DFT results

A neutral Vac_Au center in NbAuAl (space group I4mm, no. 107) (supercell of 27 atoms) was studied in DFT (LDA), where its near-Fermi-level density of states (DOS, window half-width ≈ 0.4 eV) equals 0.494 states/eV per atom.

Within HLE17, Al3B3P4As2 (space group Cm) is found to have a calculated largest energy gap near the Fermi level of 1.289 eV and a calculated energy gap between occupied and unoccupied states of 1.289 eV.

The (001) surface of RhNbO4 (space group P2/c) (10.2 Å film) was studied in vdW-DF-cx, where its ionization potential (IP) equals 5.74 eV.

Within DFT (r2SCAN), InGaAl₂BSb₅ (space group Cm, no. 8) is found to have an Al–neighbour distance averaged over the 4 closest atoms of 2.667 Å and a B–neighbour distance averaged over the 4 closest atoms of 2.392 Å.

Within DFT (r2SCAN), the (11-20) surface of In3Te (space group R-3m) (8.2 Å film) is found to have a mean nearest-neighbor separation of 3.014 Å, a slab thickness d between the centres of the outermost atoms of 6.828 Å and a minimum atomic pair distance r_min of 2.951 Å.

Fe₃Ni₄ (space group Immm, no. 71) was studied in DFT-PBEsol, where its V/N equals 10.7 A^3/atom.

Within DFT-PBEsol, an In_Ga center in AgCuGa (space group P-6m2, no. 187) (substitution level 1/12) is found to have an energy of substitution of 0.40 eV.

Within r2SCAN+SOC, the (100) surface of Zr2AgAl2 (space group P4/mbm) (9.9 Å film) is found to have a near-Fermi-level density of states (DOS, window half-width ≈ 0.2 eV) of 0.647 states/eV per atom.

Within hybrid DFT (HSE06), a (010) film of PbO2 (about 15 Å thick) is found to have an ionization potential (IP) of 8.53 eV.

Within hybrid DFT (HSE06), Ge substituting for B (site 1 of 6) in B8N3P4As (space group Pmm2) (1 in 32) is found to have an a of 3.020 Å, a cell length b of 6.096 Å, a unit-cell parameter c of 8.428 Å, a doped-site bond distance d_avg, averaged over the 2 nearest neighbours of 2.006 Å and a volume change per atom of 2.079 %.

A Sb_Nb center in 2H-NbS₂ (substitution level 1/8) was studied in GFN1-xTB (tight binding) (remark: doubtful: it relaxed to a cell whose proportions differ from the given one's by over 8%), where its near-Fermi-level density of states (DOS, window half-width ≈ 0.4 eV) equals 0.880 states/eV per atom.

A (110) film of Mg2Sc2MnS6 (about 10 Å thick (on the ordered crystal's own axes), with Te for the outermost S) was studied in mBEEF, where its largest local magnetic moment (spin contribution) equals 4.393 μB.

Within DFT-PBEsol, SrLaZn₂Si₂ (space group P-3m1, no. 164) is found to have a bulk elastic modulus of 67 GPa.

Within HISS, a neutral P_Cu center (site 2 of 2) in Y₂Cu₂P₃ (space group P-1, no. 2) (supercell of 28 atoms) (remark: doubtful: the average over energy may be far from the value at the Fermi level itself, and can even change the other way) is found to have a near-Fermi-level density of states (DOS, window half-width ≈ 0.4 eV) of 0.093 states/eV per atom.

Within DFT (r2SCAN), a (110) slab of V₃CoNi₂ (space group P4/mmm, no. 123) (3.5-Å-thick slab) is found to have a mean nearest-neighbor separation of 2.348 Å, a slab thickness d between the centres of the outermost atoms of 1.748 Å and a minimum atomic pair distance r_min of 2.307 Å.

Sr4ZnCdGe4O2S12 (space group P-4) was studied in DFT-PBEsol (remark: doubtful), where its hole eff. mass (directional harmonic avg.) equals 2.288 m_e.

Within r2SCAN+SOC, a (100) slab of LaRh₂Si₂N (space group I4/mmm, no. 139) (8.0-Å-thick slab) (remark: doubtful: it includes the strain energy of another functional's geometry) is found to have an E_surf of 1.86 J/m².

Within DFT-PBEsol, a (311) slab of CrRh₃ (space group Pm-3m, no. 221) (5.6-Å-thick slab) is found to have a work function φ of 4.55 eV.

Within DFT (LDA), a (010) slab of PdNi₃ (space group C2/m, no. 12) (6.4-Å-thick slab) is found to have a work function φ of 4.57 eV.

The (101) surface of NiBi4 (space group P4/nbm) (9.0 Å film) was studied in DFT (LDA), where its work function φ equals 4.05 eV.

Within DFT-PBEsol, a (001) slab of EuIn₂Ir₄Ge₄ (space group I-42m, no. 121) (8.7-Å-thick slab) is found to have a net spin moment of 0.63 Bohr magnetons per atom.

Within r2SCAN+SOC, a neutral Vac_Zn center (next to 3 Cu and 5 Zn) in La₃Cu₄Zn₇ (space group C2/m, no. 12) (supercell of 28 atoms) is found to have a near-Fermi-level density of states (DOS, window half-width ≈ 0.4 eV) of 0.568 states/eV per atom.

Within DFT-PBEsol, a (110)-oriented film of TiMnRhGe (roughly 13 Å in thickness, outermost Ge sites occupied by Si) is found to have a near-Fermi-level density of states (DOS, window half-width ≈ 0.2 eV) of 0.496 states/eV per atom, a spin polarization ratio near the Fermi energy of -43.81 % and a largest local magnetic moment (spin contribution) of 2.702 μB.

Within DFT (LDA), a (001) slab of IrBiP (space group P2₁/c, no. 14) (8.8-Å-thick slab) (remark: doubtful: it includes the strain energy of another functional's geometry) is found to have an E_surf of 1.43 J/m².

A neutral Hᵢ center in Ag₉Cu₃Sn₄ (space group Pm, no. 6) (supercell of 32 atoms) was studied in DFT (LDA) (remark: doubtful: the k-mesh, or the interpolation on it, may be too coarse), where its near-Fermi-level density of states (DOS, window half-width ≈ 0.4 eV) equals 0.282 states/eV per atom.

Within DFT (r2SCAN), a neutral La vacancy in La2Pd4InSi3 (space group P-4m2) (30-atom cell) is found to have an average outward relaxation of the first-neighbor shell around the defect of -0.028 Å and a maximum change in position of a host atom of 0.172 Å.

Within DFT (LDA), the (100) surface of LaAgO (space group P4/nmm) (12.0 Å film) is found to have an EA of 2.50 eV.

As measured, bulk WRh (phase not stated) has a band gap of 0 eV (a metal, no gap). Within WC, a (110) slab of WRh (space group P4/mmm, no. 123) (7.7-Å-thick slab) is found to have a calculated E_gap of 0.00 eV.

Within DFT (r2SCAN), a neutral Vac_S center (site 3 of 4) in NbMoS₂Se₂ (space group Pm, no. 6) (24-atom supercell, elemental reference states) (remark: doubtful: it includes the strain energy of another functional's geometry) is found to have an E_form of 3.50 eV.

Within r2SCAN+SOC, BaCaIr₂N₂ (space group P-4m2, no. 115) is found to have a near-Fermi-level density of states (DOS, window half-width ≈ 0.4 eV) of 0.318 states/eV per atom.

A (100) slab of LaRuNAs (space group P4/nmm, no. 129) (4.0-Å-thick slab) was studied in HSEsol, where its near-Fermi-level density of states (DOS, window half-width ≈ 0.2 eV) equals 0.514 states/eV per atom.

Within hybrid DFT (HSE06), W4ZrTiMo2S16 (space group Amm2) is found to have a near-Fermi-level density of states (DOS, window half-width ≈ 0.4 eV) of 0.154 states/eV per atom.